Computed values

crystal & system & theory & remark & result \\
\hline
Pca2₁ HfO$_{2}$ with 6.25% Ni on cation sites, compensated by vacancies on 3.12% of O sites & stress-free, one quasi-random Hf30Ni2O62 cell & r²SCAN+rVV10 & - & effective coordination number (ECN) of Ni 4.9; d$_{mean}$(Ni), bond length 2.045 Å; effective coordination number (ECN) of Hf 6.6; d$_{mean}$(Hf), bond length 2.124 Å; effective coordination number (ECN) of O 3.4; d$_{mean}$(O), bond length 2.119 Å \\
t-phase HfO$_{2}$ (P42/nmc) with 9.38% Ni (cation-site basis) and 4.69% compensating O vacancies (O-site basis) & stress-free, one quasi-random Hf29Ni3O61 cell & r²SCAN+rVV10 & the tetragonal cell is distorted, and is tetragonal only on average & effective coordination number (ECN) of Ni 5.0; d$_{mean}$(Ni), bond length 2.070 Å; effective coordination number (ECN) of Hf 6.8; d$_{mean}$(Hf), bond length 2.134 Å; effective coordination number (ECN) of O 3.5; d$_{mean}$(O), bond length 2.132 Å \\
Pca2₁ ZrO$_{2}$ with 3.12% Ni on cation sites, compensated by vacancies on 1.56% of O sites & stress-free, one quasi-random Zr31NiO63 cell & r²SCAN+rVV10 & - & effective coordination number (ECN) of Ni 4.8; d$_{mean}$(Ni), bond length 2.038 Å; effective coordination number (ECN) of Zr 6.6; d$_{mean}$(Zr), bond length 2.142 Å; effective coordination number (ECN) of O 3.4; d$_{mean}$(O), bond length 2.139 Å \\
antipolar orthorhombic (Pbca) ZrO2 with Ni on 9.38% of the cation sites and compensating vacancies on 4.69% of the O sites & stress-free, one quasi-random Zr29Ni3O61 cell & r²SCAN+rVV10 & - & effective coordination number (ECN) of Ni 4.6; d$_{mean}$(Ni), bond length 2.031 Å; effective coordination number (ECN) of Zr 6.6; d$_{mean}$(Zr), bond length 2.138 Å; effective coordination number (ECN) of O 3.4; d$_{mean}$(O), bond length 2.131 Å \\